Pd2Si [P-62m], He trapped at a vacancy of Pd, the lowest of the inequivalent Pd sites
functional: r²SCAN+rVV10 on rescaled r²SCAN geometries
remark: not checked against measurements
common logarithm of the vacancy content per matrix atom that puts half of the He in He–vacancy complexes at 100 °C: -21.3
common logarithm of the vacancy content per matrix atom that puts half of the He in He–vacancy complexes at 400 °C: -12.1
common logarithm of the vacancy content per matrix atom that puts half of the He in He–vacancy complexes at 800 °C: -7.8

Ni<sub>3</sub>Si [Pm-3m], He at a vacancy trap on the Si sublattice
functional: PBEsol on rescaled r²SCAN geometries
remark: not checked against measurements
common logarithm of the vacancy content per matrix atom that puts half of the He in He–vacancy complexes at 100 °C: -46.6
common logarithm of the vacancy content per matrix atom that puts half of the He in He–vacancy complexes at 400 °C: -25.8
common logarithm of the vacancy content per matrix atom that puts half of the He in He–vacancy complexes at 800 °C: -16.3

AlRh [Pm-3m], He at a vacancy trap on the Al sublattice
functional: r²SCAN+rVV10 on rescaled r²SCAN geometries
remark: not checked against measurements
common logarithm of the vacancy content per matrix atom that puts half of the He in He–vacancy complexes at 100 °C: -52.5
common logarithm of the vacancy content per matrix atom that puts half of the He in He–vacancy complexes at 400 °C: -28.8
common logarithm of the vacancy content per matrix atom that puts half of the He in He–vacancy complexes at 800 °C: -17.8

Ti2AlC [P63/mmc], He trapped at a vacancy of C
functional: RPBE on rescaled r²SCAN geometries
remark: not checked against measurements
common logarithm of the vacancy content per matrix atom that puts half of the He in He–vacancy complexes at 100 °C: -1.8
common logarithm of the vacancy content per matrix atom that puts half of the He in He–vacancy complexes at 400 °C: -1.1
common logarithm of the vacancy content per matrix atom that puts half of the He in He–vacancy complexes at 800 °C: -0.8